Formula & Space group & Theory & Formation enthalpy [eV/atom] \\
\hline
C10H4AgN2S8 & Pnnm & r2SCAN+rVV10 & 0.30 \\
NaTlI2 & R-3m & r2SCAN+rVV10 & -1.08 \\
Pu2NCl3 & Iba2 & r2SCAN+U & -2.22 \\
La2Pd6P & R-3m & r²SCAN & -0.89 \\